Within r²SCAN, a neutral zinc monovacancy (V_Zn) in Zn2Cr3GaSe8 in R-3m, No. 166 (supercell size: 28 atoms) (remark: not the ground state; doubtful: the moment doesn't fit the electron count, so bands are partly filled on this k-mesh) is found to have a net spin magnetisation per cell of 16.43 Bohr magnetons and a largest single-site spin moment (m_max) of 3.013 Bohr magnetons. A selenium dopant on a boron site (Se_B) in yttrium hexaboride in Pm-3m, No. 221 (1 out of 24) was studied in HSE06, where its density of states N(E) averaged over approximately E_F ± 0.4 eV equals 0.116 states/eV per atom. Within r²SCAN, Sc4SbBi3 in P2/c, No. 13 is found to have an E_f of -0.93 eV/atom. TaNb2Ge2 in P4/mbm, No. 127 was studied in HSEsol, where its density of states N(E) averaged over approximately E_F ± 0.2 eV equals 0.439 states/eV per atom. A slab cut parallel to the (11-20) plane of SrSn2Ge2 (thickness t ≈ 10 Å (ordered-cell indices), Pb substitution at the outermost Sn sites) was studied in SOGGA, where its density of states N(E) averaged over approximately E_F ± 0.2 eV equals 0.533 states/eV per atom. The (0001) surface of NiSnSb in R-3m (7.0 Å film) was studied in LDA, where its surface energy σ equals 0.57 J m-2. Within r²SCAN, Ti substituting for Al in MoAl12 in Im-3 (4.17% Ti) is found to have a length of lattice vector a of 7.544 Å, an average distance from the dopant site to its 11 nearest neighbors of 2.813 Å and a relative variation of the volume per atom of 0.331 %. MnPtRhPd6 in Cm was studied in mBEEF (remark: not the ground state), where its magnetization M equals 0.72 μ_B/atom. Sc4InAl3N8 in R3m, No. 160 was studied in MACE-MPA-0 (machine-learned potential), where its arithmetic mean of the Voigt and Reuss shear moduli equals 139.0 GPa, its VRH-averaged elastic modulus E equals 343.0 GPa, its elastic stiffness c11 equals 417.1 GPa, its elastic stiffness c12 equals 135.7 GPa, its elastic stiffness c13 equals 89.79 GPa and its elastic stiffness c33 equals 470.6 GPa. A (1 0 0) slab of TiRh5Zn2 in I4/mmm, No. 139 (5.9 Å thick) was studied in HSE06, where its calculated bandgap equals 0.00 eV. Ru2CoCuAl4 in P4mm was studied in PBEsol, where its density of states N(E) averaged over approximately E_F ± 0.2 eV equals 0.499 states/eV per atom, its spin polarization P close to the Fermi level equals 5.10 %, its arithmetic mean of the Voigt and Reuss shear moduli equals 98.89 GPa, its VRH-averaged elastic modulus E equals 251.4 GPa, its elastic stiffness c11 equals 274.9 GPa and its elastic stiffness c12 equals 140.3 GPa. Within r²SCAN, a slab cut parallel to the (001) plane of Ti5Ru6As (with a thickness of about 13 Å, orientation given in the ordered crystal's own axes) is found to have a calculated bandgap of 0.00 eV. A neutral niobium monovacancy (V_Nb) in K3Nb2BiO9 in P-3m1, No. 164 (30-atom cell, μ_i = μ_i(pure element)) was studied in MACE-MPA-0+D3(BJ) (machine-learned potential) (remark: doubtful), where its defect formation enthalpy ΔH_f equals 16.19 eV. A neutral sulfur monovacancy (v_S) (next to 2 In, 1 Mg and 1 V) in Mg2VIn3S8 in R-3m, No. 166 (supercell size: 28 atoms) was studied in r²SCAN, where its mean outward relaxation of the nearest neighbours around the defect equals 0.594 Å and its largest displacement magnitude among host-lattice atoms equals 1.696 Å. Sr2TaNbN2O4 in I4, No. 79 was studied in MACE-MPA-0+D3(BJ) (machine-learned potential), where its E_f equals -2.48 eV/atom. Pb4Sn2S2Te3Se in Cm was studied in PBEsol, where its E_f equals -0.41 eV/atom. An iridium dopant on a vanadium site (Ir_V) in A15 V3Sn (1 out of 24) was studied in r2SCAN+SOC (remark: doubtful: it includes the strain energy of another functional's geometry), where its substitutional energy equals -1.20 eV. Within PBEsol, a neutral silver monovacancy (V_Ag) in Ag2CrGaO4 in C2/m, No. 12 (supercell size: 32 atoms) (remark: doubtful) is found to have a net spin magnetisation per cell of 0.137 Bohr magnetons and a largest single-site spin moment (m_max) of 2.336 Bohr magnetons. A (0 1 0) slab of Hf2ZrTiN4 in C2/m, No. 12 (7.9 Å thick) was studied in PBEsol, where its density of states N(E) averaged over approximately E_F ± 0.2 eV equals 0.561 states/eV per atom. cadmium oxide in R3m, No. 160 was studied in MN12-SX, where its calculated widest gap in the density of states around E_F equals 0.976 eV and its calculated energy gap between occupied and unoccupied states equals 0.976 eV. In experiments on CdO (Fm-3m), the optical gap is 2.29 eV (polycrystal, direct, Burstein-shifted, electron concentration 0.9 to 1.6e20 cm-3, photocurrent quantum yield spectra). A (0001) slab of VPt3 in P63/mmc, No. 194 (8.9 Å thick) was studied in TM, where its magnetization M equals 0.20 μ_B/atom. In6PSb5 in Pmm2 was studied in r²SCAN, where its calculated bandgap equals 0.00 eV. The (010) surface of MnSnSb2O8 in Cmmm (6.8 Å film) was studied in PBEsol (remark: not the ground state), where its WF equals 5.56 eV. Within PET-OMAD-S (machine-learned potential), a neutral ruthenium monovacancy (V_Ru) in CaRu2P2 in I4/mmm, No. 139 (25-atom cell, μ_i = μ_i(pure element)) is found to have a defect formation enthalpy ΔH_f of 1.94 eV.